* Al vacancy on Al/Y-terminated D019 Al3Y(10-10), most stable bulk-truncated termination: RPBE (remark: the same calculation in r2SCAN missed its lab check on pure metals' adatoms) barrier height for migration along the [001] direction 0.82 eV, Q∥ (E_f + Em) for diffusion parallel to [001], stoichiometric crystal at 300 °C 1.89 eV
* monoclinic Ga₂O₃, V_Ga-mediated Zr_Ga diffusion, path: the lowest for long-range travel along one line, charge -2: HSE06 (remark: depends on the cell's size; not checked against measurements) migration barrier 2.31 eV